Computed values

scandium(III) selenide [Fddd], -2% biaxial strain in the (001) plane by HSE06 => longest distance from Se to its first shell of neighbours 2.726 Å, strain normal to the (001) plane 1.047 %